Calculated properties

| crystal | space group | case | method | result |
|---|---|---|---|---|
| Sn5GeSi4 | Imm2 | -1% biaxial strain in the (001) plane | LDA | longest Sn–neighbour distance in the first coordination sphere 2.775 Å; strain perpendicular to the (001) plane 0.889 % |
| Co3Bi2S2 | C2/m, #12 | - | PBE | volumetric mass density 8.480 g/cm^3; average nearest-neighbor distance ⟨dNN⟩ 2.312 Å; length of lattice vector a 10.85 Å; lattice constant b 8.014 Å; lattice parameter c 7.952 Å; β angle of the conventional unit cell 131.7 ° |